Computed values

crystal, space group, system, method, remark, result
ZrSiO4, I41/amd, Ru on Si's site, r2SCAN, this charge state isn't settled, "distance from the Ru atom to its nearest neighbour, O (charge +1) 1.78 Å; displacement of the Ru atom from the lattice site (charge +1) 0.04 Å; distance from the Ru atom to its nearest neighbour, O (charge 0) 1.83 Å; displacement of the Ru atom from the lattice site (charge 0) 0.00 Å; distance from the Ru atom to its nearest neighbour, O (charge -1) 1.89 Å; displacement of the Ru atom from the lattice site (charge -1) 0.00 Å"
silicon, "Fd-3m, No. 227", "Ru_i at the 90° Shockley partial, Burgers vector 1/6⟨112⟩, line along ⟨110⟩, glide plane (111), core structure: glide set, with the double-period reconstruction, one defect per 15.4 Å of line", r2SCAN, this method missed its lab check, "binding energy to the dislocation (positive if they attract, charge 0) 0.52 eV; binding energy to the dislocation (positive if they attract, charge +1) 0.59 eV; binding energy to the dislocation (positive if they attract, charge -1) 0.75 eV"